Simulation summary

DFT-LDA run on wurtzite AlN with In on 16.7% of the cation sites, stress-free, one quasi-random Al40In8N48 cell (remark: the same calculation in r2SCAN+rVV10 missed its lab check) finished: ε_∞,⊥ = 4.87, ε_∞,∥ = 5.10
r2SCAN meta-GGA run on wurtzite AlN with Ca on 16.7% of the cation sites and Hf on 16.7% of the cation sites, (0001) film at -1% biaxial strain, one quasi-random Al32Ca8Hf8N48 cell (remark: the same calculation in r2SCAN+rVV10 missed its lab check) finished: ε_∞,⊥ = 4.92, ε_∞,∥ = 5.08
r2SCAN+rVV10 run on Er-substituted wurtzite GaN (8.33% cation-site substitution), fully relaxed, single Ga₄₄Er₄N₄₈ SQS (remark: this method missed its lab check) finished: ε_∞,⊥ = 5.57, ε_∞,∥ = 5.72
r2SCAN meta-GGA run on (Mg, Ta)-codoped w-AlN with Mg on 33.3% and Ta on 16.7% of cation sites, fully relaxed, single Al₂₄Mg₁₆Ta₈N₄₈ SQS (remark: the same calculation in r2SCAN+rVV10 missed its lab check) finished: ε_∞,⊥ = 4.92, ε_∞,∥ = 5.34
DFT-LDA run on wurtzite GaN with Y on 16.7% of the cation sites, (0001) film at +3% biaxial strain, one quasi-random Ga40Y8N48 cell (remark: the same calculation in r2SCAN+rVV10 missed its lab check) finished: ε_∞,⊥ = 6.36, ε_∞,∥ = 6.32
DFT (PBEsol) run on wurtzite AlN doped with Y (16.7% of all cation sites), with the dopants restricted to alternating c-planes, Al₄₀Y₈N₄₈ cell at its equilibrium lattice parameters (remark: the same calculation in r2SCAN+rVV10 missed its lab check) finished: ε_∞,⊥ = 5.24, ε_∞,∥ = 5.23
r2SCAN+rVV10 run on wurtzite Al0.75Sc0.25N with Hf on 6.25% of the cation sites and compensating vacancies on 2.08% of the cation sites, (0001) film at 0% biaxial strain, one quasi-random Al32Sc12Hf3N48 cell (remark: this method missed its lab check) finished: ε_∞,⊥ = 4.99, ε_∞,∥ = 5.28
DFT (PBEsol) run on (Be, Sn)-codoped w-GaN with Be on 25% and Sn on 25% of cation sites, fully relaxed, single Ga₂₄Be₁₂Sn₁₂N₄₈ SQS (remark: the same calculation in r2SCAN+rVV10 missed its lab check) finished: ε_∞,⊥ = 6.62, ε_∞,∥ = 6.79
HSE06 hybrid DFT run on hexagonal wurtzite Zn₀.₆₇Mg₀.₃₃O with 2.08% anion-site Se doping, fully relaxed, single Zn₃₂Mg₁₆O₄₇Se SQS (remark: the same calculation in r2SCAN+rVV10 missed its lab check) finished: ε_∞,⊥ = 3.41, ε_∞,∥ = 3.47
r2SCAN meta-GGA run on w-GaN with 6.25% Zr and 2.08% compensating vacancies on the cation sublattice, fully relaxed, single Ga₄₄Zr₃N₄₈ SQS (remark: the same calculation in r2SCAN+rVV10 missed its lab check) finished: ε_∞,⊥ = 5.56, ε_∞,∥ = 5.71
HSE06 hybrid DFT run on w-AlN:(Be,O) with Be substituting 4.17% of cations and O substituting 4.17% of anions, fully relaxed, single Al₄₆Be₂N₄₆O₂ SQS (remark: the same calculation in r2SCAN+rVV10 missed its lab check) finished: ε_∞,⊥ = 4.07, ε_∞,∥ = 4.24
r2SCAN+rVV10 run on wurtzite AlN with Mg on 25% of the cation sites and V on 12.5% of the cation sites, stress-free, one quasi-random Al30Mg12V6N48 cell (remark: this method missed its lab check; the gap is narrow, which makes responses unsure) finished: ε_∞,⊥ = 5.31, ε_∞,∥ = 5.98
r2SCAN meta-GGA run on (Ca, Si)-codoped w-AlN with Ca on 8.33% and Si on 8.33% of cation sites, (0001) layer biaxially strained by +3%, one Al₄₀Ca₄Si₄N₄₈ quasirandom cell, no configurational averaging (remark: the same calculation in r2SCAN+rVV10 missed its lab check) finished: ε_∞,⊥ = 4.42, ε_∞,∥ = 4.53
DFT-LDA run on (Zn, Zr)-codoped w-AlN with Zn on 12.5% and Zr on 12.5% of cation sites, fully relaxed, single Al₃₆Zn₆Zr₆N₄₈ SQS (remark: the same calculation in r2SCAN+rVV10 missed its lab check) finished: ε_∞,⊥ = 5.35, ε_∞,∥ = 5.65
DFT-LDA run on (Ca, Ta)-codoped w-GaN with Ca on 8.33% and Ta on 4.17% of cation sites, fully relaxed, single Ga₄₂Ca₄Ta₂N₄₈ SQS (remark: the same calculation in r2SCAN+rVV10 missed its lab check) finished: ε_∞,⊥ = 5.93, ε_∞,∥ = 6.11
r2SCAN+rVV10 run on Y-substituted wurtzite AlN (50% cation-site substitution), fully relaxed, single Al₂₄Y₂₄N₄₈ SQS (remark: this method missed its lab check) finished: ε_∞,⊥ = 5.49, ε_∞,∥ = 5.59
DFT-LDA run on La-substituted wurtzite Al₀.₇₅Sc₀.₂₅N (16.7% cation-site substitution), (0001) layer biaxially strained by -1%, one Al₂₈Sc₁₂La₈N₄₈ quasirandom cell, no configurational averaging (remark: the same calculation in r2SCAN+rVV10 missed its lab check) finished: ε_∞,⊥ = 6.25, ε_∞,∥ = 6.37
r2SCAN meta-GGA run on Lu-substituted wurtzite GaN (16.7% cation-site substitution), (0001) layer biaxially strained by -1%, one Ga₄₀Lu₈N₄₈ quasirandom cell, no configurational averaging (remark: the same calculation in r2SCAN+rVV10 missed its lab check) finished: ε_∞,⊥ = 5.57, ε_∞,∥ = 5.76
HSE06 hybrid DFT run on w-Zn₀.₆₇Mg₀.₃₃O with 2.08% Hf and 2.08% compensating vacancies on the cation sublattice, fully relaxed, single Zn₃₀Mg₁₆HfO₄₈ SQS (remark: the same calculation in r2SCAN+rVV10 missed its lab check) finished: ε_∞,⊥ = 3.31, ε_∞,∥ = 3.38
DFT-LDA run on Al-substituted wurtzite Ga₀.₇₅Sc₀.₂₅N (50% cation-site substitution), fully relaxed, single Al₂₄Sc₁₂Ga₁₂N₄₈ SQS (remark: the same calculation in r2SCAN+rVV10 missed its lab check) finished: ε_∞,⊥ = 5.43, ε_∞,∥ = 5.66
HSE06 hybrid DFT run on wurtzite GaN with In on 50% of the cation sites, stress-free, one quasi-random Ga24In24N48 cell (remark: the same calculation in r2SCAN+rVV10 missed its lab check) finished: ε_∞,⊥ = 5.88, ε_∞,∥ = 6.06
r2SCAN+rVV10 run on Be-substituted wurtzite ZnO (25% cation-site substitution), (0001) layer biaxially strained by +3%, one Zn₃₆Be₁₂O₄₈ quasirandom cell, no configurational averaging (remark: this method missed its lab check) finished: ε_∞,⊥ = 3.93, ε_∞,∥ = 3.95
r2SCAN+rVV10 run on (Ca, Hf)-codoped w-GaN with Ca on 16.7% and Hf on 16.7% of cation sites, (0001) layer biaxially strained by +2%, one Ga₃₂Ca₈Hf₈N₄₈ quasirandom cell, no configurational averaging (remark: this method missed its lab check) finished: ε_∞,⊥ = 5.89, ε_∞,∥ = 5.96
r2SCAN+rVV10 run on wurtzite AlN with B on 12.5% of the cation sites and Y on 12.5% of the cation sites, stress-free, one quasi-random Al36B6Y6N48 cell (remark: this method missed its lab check) finished: ε_∞,⊥ = 4.73, ε_∞,∥ = 4.83
DFT (PBEsol) run on (Zn, Ti)-codoped w-GaN with Zn on 16.7% and Ti on 16.7% of cation sites, fully relaxed, single Ga₃₂Zn₈Ti₈N₄₈ SQS (remark: the same calculation in r2SCAN+rVV10 missed its lab check) finished: ε_∞,⊥ = 6.77, ε_∞,∥ = 7.07
r2SCAN+rVV10 run on Lu-substituted wurtzite Al₀.₈₃Sc₀.₁₇N (2.08% cation-site substitution), fully relaxed, single Al₃₉Sc₈LuN₄₈ SQS (remark: this method missed its lab check) finished: ε_∞,⊥ = 4.66, ε_∞,∥ = 4.85
r2SCAN+rVV10 run on hexagonal wurtzite ZnO with 4.17% anion-site Se doping, Zn₄₈O₄₆Se₂ cell at its equilibrium lattice parameters (remark: this method missed its lab check) finished: ε_∞,⊥ = 4.55, ε_∞,∥ = 4.68
r2SCAN+rVV10 run on w-Al₀.₇₅Sc₀.₂₅N:(Ti,C) with Ti substituting 8.33% of cations and C substituting 8.33% of anions, fully relaxed, single Al₃₂Sc₁₂Ti₄C₄N₄₄ SQS (remark: this method missed its lab check) finished: ε_∞,⊥ = 5.37, ε_∞,∥ = 5.80
DFT-LDA run on wurtzite AlN with Ca on 2.08% of the cation sites and O on 2.08% of the anion sites, stress-free, one quasi-random Al47CaN47O cell (remark: the same calculation in r2SCAN+rVV10 missed its lab check) finished: ε_∞,⊥ = 4.46, ε_∞,∥ = 4.68
DFT-LDA run on B-substituted wurtzite GaN (25% cation-site substitution), fully relaxed, single Ga₃₆B₁₂N₄₈ SQS (remark: the same calculation in r2SCAN+rVV10 missed its lab check) finished: ε_∞,⊥ = 5.55, ε_∞,∥ = 5.82
r2SCAN meta-GGA run on (Mg, Mo)-codoped w-AlN with Mg on 6.25% and Mo on 2.08% of cation sites, fully relaxed, single Al₄₄Mg₃MoN₄₈ SQS (remark: the same calculation in r2SCAN+rVV10 missed its lab check) finished: ε_∞,⊥ = 4.41, ε_∞,∥ = 4.70
DFT (PBEsol) run on wurtzite AlN with Mg on 25% of the cation sites and Hf on 25% of the cation sites, with the dopants confined to every second basal plane, stress-free, Al24Mg12Hf12N48 cell (remark: the same calculation in r2SCAN+rVV10 missed its lab check) finished: ε_∞,⊥ = 5.62, ε_∞,∥ = 5.94